Computed values

Task: estimate the r²SCAN result for wurtz-stannite Cu2MgSiS4 (+1.5% biaxial strain parallel to (100), zero out-of-plane strain).
Answer: electron effective mass 0.26 electron masses

Task: estimate the HSE06 result for NaB6C [Amm2, orthorhombic] (+3% biaxial strain parallel to (001), zero out-of-plane strain).
Answer: electron effective mass 0.35 electron masses

Task: estimate the mBJ result for ordered Al0.8Ga0.2As [I-4, tetragonal] (remark: doubtful).
Answer: electron effective mass 0.37 electron masses

Task: estimate the mTASK result for Ba3GeO [Pm-3m, cubic] (remark: doubtful: the gap is so narrow that the bands may be inverted).
Answer: electron effective mass 0.08 electron masses

Task: estimate the PBEsol result for MnTiO4 [P21/c, monoclinic].
Answer: electron effective mass 0.61 electron masses

Task: estimate the PBEsol result for TlAgRb2F6 [C2/m, monoclinic] (under uniaxial strain of +1% in the [100] direction).
Answer: electron effective mass 0.51 electron masses

Task: estimate the HSE06 result for CsAsS3 [Immm, orthorhombic] (remark: doubtful).
Answer: electron effective mass 1.77 electron masses

Q: What does PBEsol give for K2Cd2STeSe [Cm]?
A: The electron effective mass is 0.19 electron masses.

Task: estimate the r²SCAN+rVV10 result for SnAlSb [P-3m1, trigonal].
Answer: electron effective mass 0.18 electron masses

Q: What does optPBE-vdW give for C10H11NTe [P-1, triclinic]?
A: The electron effective mass is 2.46 electron masses.

Task: estimate the r²SCAN result for ZnMg3CsPAs2 [Pmm2, orthorhombic].
Answer: electron effective mass 0.29 electron masses

Q: What does PBEsol give for Sn3As4 [P-43m] (at 2 GPa)?
A: The electron effective mass is 0.24 electron masses.

Q: What does r²SCAN give for Y2ScBiS6 [C2/m] (on the lattice of Y2LuScS6)?
A: The electron effective mass is 0.37 electron masses.

Q: What does rVV10 give for C6H5FN2S2 [P21/c] (remark: doubtful)?
A: The electron effective mass is 3.20 electron masses.

Q: What does LDA give for C2As2F12N2Te4 [P21/c, monoclinic] (P = 2 GPa)?
A: The electron effective mass is 1.40 electron masses.

Task: estimate the TASK result for ZnHgSSe [P3m1] (-4.5% biaxial strain in the (10-10) plane).
Answer: electron effective mass 0.14 electron masses